FrSbCl4 (space group C2/m) by r²SCAN+rVV10 -> average electron effective mass 1.70 m_0
Cu2BiLiO4 (space group P4/nmm) by r2SCAN -> average electron effective mass 2.10 m_0